Ge7Si5 (P3m1), P substituting for Si (site 5 of 5), 20% P by r2SCAN => calculated gap between filled and empty levels 0.000 eV